Computed values

Crystal	System	Theory	Result
zircon-type hafnium orthosilicate	Be replacing Hf	DD-RSH-CAM	distance from the Be atom to its nearest neighbour, O (charge +3) 1.54 Å; displacement of the Be atom from the lattice site (charge +3) 1.23 Å; distance from the Be atom to its nearest neighbour, O (charge +2) 1.55 Å; displacement of the Be atom from the lattice site (charge +2) 1.15 Å; distance from the Be atom to its nearest neighbour, O (charge 0) 1.55 Å; displacement of the Be atom from the lattice site (charge 0) 1.22 Å
zircon-type ZrSiO4	Be replacing Si	DD-RSH-CAM	distance from the Be atom to its nearest neighbour, O (charge +2) 1.43 Å; displacement of the Be atom from the lattice site (charge +2) 0.44 Å; distance from the Be atom to its nearest neighbour, O (charge +1) 1.53 Å; displacement of the Be atom from the lattice site (charge +1) 0.18 Å; distance from the Be atom to its nearest neighbour, O (charge 0) 1.58 Å; displacement of the Be atom from the lattice site (charge 0) 0.22 Å